{"compound": "N on C's site with added H near the interface of nitrided SiO2 on the polar faces of 4H-SiC", "system": "Si-face 4H-SiC(0001)/nitrided SiO2 interface 1, 6.4 Å on the 4H-SiC side", "method": "DFT-HSE06", "remark": "one site in one model; shallow levels aren't counted; its depth differs with its charge", "stable charge state q at EF = EV (4H-SiC) [e]": 2, "q at EF = E_CBM (4H-SiC) [e]": 0.00}